First-principles data

compound	symmetry	case	functional	result
(010) AgCdAlTe$_3$ surface	Cm, no. 8	8.9-Å-thick slab	HSE06	ionization energy 5.79 eV
CoPt$_5$Ni$_4$	P4/mmm, no. 123	-	HSE06	density of states within about 0.2 eV of the Fermi level 0.382 states/eV per atom; spin polarisation near the Fermi level -44.06 %; largest spin moment on one atom 2.364 μB